Within DFT-r2SCAN, Sc₃O₄ (Cmcm) is found to have a cell volume per atom of 11.1 Å3/atom.